Calculated properties

- InGaZnO4 (amorphous), Ga atom (bonded to 4 O; 3.63 Å from the defect) at an O vacancy (charge 0; the missing O was bonded to 1 In and 3 Zn; nearest metals Zn at 1.6 Å, In at 1.7 Å, Zn at 1.8 Å, Zn at 2.8 Å and Zn at 3.3 Å): LAK on r2SCAN geometries (remark: such values missed their lab check; a learned potential made the glass; includes a lasting rearrangement of the glass) quadrupole coupling C_Q of ⁷¹Ga 13.5 MHz